First-principles data

| Formula | Space group | System | Method | Remark | Result |
|---|---|---|---|---|---|
| amorphous ternary oxide containing gallium and zinc in a mole ratio of 1 to 1 | - | O atom (neighbours Ga at 1.79 Å (which has 4 O), Ga at 1.81 Å (5 O), Zn at 2.03 Å (4 O)), undefected host, quenched structure no. 3 | LAK ΔSCF on r²SCAN geometries | not checked against measurements; a learned potential made the glass | O 1s core-level shift (CLS) from the mean O binding energy in the pristine film -0.69 eV |
| amorphous ternary oxide containing indium and gallium in a mole ratio of 1 to 5 | - | O atom (of a hydroxyl; neighbours Ga at 1.92 Å (which has 4 O), In at 2.24 Å (5 O); H at 0.996 Å; 1.0 Å from the defect) at interstitial H (charge -1; as a hydroxyl; nearest metals Ga at 2.6 Å, In at 2.7 Å, Ga at 2.8 Å, Ga at 2.9 Å and Ga at 3.2 Å) | r²SCAN ΔSCF | a learned potential made the glass; metals trap two of the electrons, and in HSE06 such forms are almost never as stable as charge +1; includes a lasting rearrangement of the glass; without the cell's charged background, about 0.2 eV higher per unit of positive charge | O 1s core-level shift (CLS) from the mean O binding energy in the pristine film 0.94 eV |
| monoclinic hafnium dioxide | - | C–Sr defect pair (C<sub>O</sub>–Sr<sub>Hf</sub>), charge +2, on the O site with 3 Hf at 2.04 to 2.14 Å, atom: O with 1 C at 1.30 Å, 2 Hf at 2.17 to 2.41 Å and 1 Sr at 2.36 Å, 1.3 Å from the defect | PBEsol ΔSCF on r²SCAN geometries | such values missed their lab check | O 1s core-level shift relative to the same site in the perfect crystal 3.14 eV; O 1s core-level binding energy shift relative to the average over O sites in the perfect crystal 2.90 eV |
| La<sub>2</sub>O<sub>3</sub>(0001) (hexagonal phase, clean surface) | - | O atom (in OH; bonded to H, and to 2 La of the surface; accepting an H bond from O) of reacted H2O2 (split into 2 × OH (on La)), θ = 0.83 nm⁻² | HSE06 ΔSCF on r²SCAN+rVV10 geometries | not checked against measurements; other products may be lower; a little less sure, as it converged slowly | O 1s core-level shift (CLS) referenced to the O with H and O as bonded neighbors in isolated gas-phase H<sub>2</sub>O<sub>2</sub> -5.77 eV |
| rutile TiO2 | P42/mnm | Re on Ti's site, charge +3, atom: O with 1 Re at 1.86 Å and 2 Ti at 2.10 to 2.12 Å, 1.9 Å from the defect | PBEsol ΔSCF on r²SCAN geometries | such values missed their lab check | ΔBE(O 1s) vs. defect-free bulk 0.61 eV |
| amorphous ternary oxide containing gallium and zinc in a mole ratio of 1 to 2 | - | O atom (neighbours Ga at 1.86 Å (which has 4 O), Ga at 1.91 Å (5 O), Zn at 1.94 Å (4 O)), undefected host, quenched structure no. 6 | LAK ΔSCF on r²SCAN geometries | not checked against measurements; a learned potential made the glass | O 1s core-level shift (CLS) from the mean O binding energy in the pristine film 0.09 eV |
| amorphous indium gallium zinc oxide with an atomic ratio of In:Ga:Zn = 5:1:3 | - | O atom (neighbours Zn at 1.95 Å (which has 4 O), In at 2.10 Å (5 O), In at 2.20 Å (5 O), In at 2.37 Å (6 O); 1.8 Å from the defect) at an O vacancy (charge +2; the missing O was bonded to 2 In and 2 Zn; nearest metals Zn at 1.8 Å, Zn at 2.0 Å, In at 2.4 Å, In at 2.4 Å and Ga at 3.1 Å) | LAK ΔSCF on r²SCAN geometries | not checked against measurements; a learned potential made the glass; includes a lasting rearrangement of the glass; without the cell's charged background, about 0.2 eV higher per unit of positive charge | O 1s core-level shift (CLS) from the mean O binding energy in the pristine film 0.18 eV |
| non-crystalline Al<sub>2</sub>O<sub>3</sub> on top of a single WSe<sub>2</sub> monolayer | - | O atom (bonded to 2 Al at 1.68 to 1.72 Å with an angle of 116°; 0.0 Å from the defect's centre; 1.5 Å into the amorphous Al2O3 from the interface) at an O dangling bond (backed by two Al) (charge -1; 1.5 Å into the amorphous Al2O3 from the interface) in a stack | r²SCAN ΔSCF on HSE06+D3(BJ) geometries | atoms' shifts narrowly missed their lab check; one small model of the interface | core-level shift (CLS) of O 1s from its mean binding energy inside the pristine (defect-free) amorphous Al<sub>2</sub>O<sub>3</sub> -1.90 eV |
| amorphous SiO2 on amorphous InGaZnO4 | - | O atom (bonded to 2 Ga at 1.82 to 1.88 Å and 1 Zn at 1.94 Å; 2.8 Å from the defect's centre; 5.6 Å into the amorphous InGaZnO4 from the interface) at an O vacancy with added F (charge +1; 6.4 Å into the amorphous InGaZnO4 from the interface) in a stack | HSE06 ΔSCF | atoms' shifts narrowly missed their lab check; one small model of the interface | core-level shift (CLS) of O 1s from its mean binding energy inside the pristine (defect-free) amorphous InGaZnO<sub>4</sub> 1.02 eV |
| amorphous ternary oxide containing gallium and zinc in a mole ratio of 5 to 1 | - | O atom (neighbours Ga at 1.82 Å (which has 4 O), Ga at 1.90 Å (4 O), Zn at 2.03 Å (4 O)), undefected host, quenched structure no. 4 | LAK ΔSCF on r²SCAN geometries | not checked against measurements; a learned potential made the glass | O 1s core-level shift (CLS) from the mean O binding energy in the pristine film 0.01 eV |
| amorphous ternary oxide containing gallium and zinc in a mole ratio of 2 to 1 | - | O atom (neighbours Ga at 1.97 Å (which has 4 O), Zn at 1.97 Å (4 O), Zn at 2.10 Å (4 O), Zn at 2.11 Å (4 O); 3.89 Å from the defect) at an O vacancy (charge 0; the missing O was bonded to 3 Ga; nearest metals Ga at 1.6 Å, Ga at 1.7 Å, Zn at 3.4 Å, Zn at 3.4 Å and Ga at 3.5 Å) | LAK ΔSCF on r²SCAN geometries | not checked against measurements; a learned potential made the glass; includes a lasting rearrangement of the glass | O 1s core-level shift (CLS) from the mean O binding energy in the pristine film 0.34 eV |
| cubic yttrium(III) oxide | Ia-3 | Al–Si defect pair (Al<sub>Y</sub>–Si<sub>Y</sub>), charge -1, on the Y site with 6 O at 2.28 Å and the Y site with 6 O at 2.25 to 2.33 Å, atom: O with 1 Al at 1.79 Å and 2 Y at 2.26 to 2.40 Å, 1.8 Å from the defect | PBEsol ΔSCF on r²SCAN geometries | such values missed their lab check | ΔBE(O 1s) vs. defect-free bulk -0.85 eV |
| bare, unpassivated (111) Cu<sub>2</sub>O | - | O atom (bonded to H and C, and to Cu of the surface; donating an H bond to O) of intact adsorbed MeOH, θ = 0.81 nm⁻² | HSE06 ΔSCF on r²SCAN+rVV10 geometries | not checked against measurements; another termination may be more stable; the surface is metastable, as it has a lower form; includes a rearrangement of the slab | O 1s BE shift from O bonded to H and C in methanol vapor -0.15 eV |
| amorphous indium gallium zinc oxide with an atomic ratio of In:Ga:Zn = 2:3:1 | - | O atom (neighbours Ga at 1.82 Å (which has 4 O), Ga at 1.91 Å (5 O), In at 2.17 Å (6 O)), undefected host, quenched structure no. 6 | r²SCAN ΔSCF | not checked against measurements; a learned potential made the glass | O 1s core-level shift (CLS) from the mean O binding energy in the pristine film -0.43 eV |
| amorphous In-Ga-Zn oxide (In:Ga:Zn = 5:1:6) | - | O atom (neighbours Zn at 1.98 Å (which has 5 O), Zn at 2.03 Å (4 O), In at 2.18 Å (6 O), In at 2.25 Å (6 O)), defect-free, quenched sample 7 | r²SCAN ΔSCF | not checked against measurements; a learned potential made the glass | O 1s core-level shift (CLS) from the mean O binding energy in the pristine film -0.05 eV |
| (0001)-oriented wurtzite-phase ZnO, surface-hydroxylated to 5.6 bridging OH groups/nm² | - | O atom (bonded to H and C, and to Zn of the surface; donating an H bond to O) of intact adsorbed hexafluoroacetylacetone (enol), θ = 0.92 nm⁻² | HSE06 ΔSCF on r²SCAN+rVV10 geometries | not checked against measurements; the slab has an unscreened polarization field; a bond of the surface opens | O 1s binding energy shift referenced to the O bonded to H and C in gas-phase Hhfac -4.45 eV |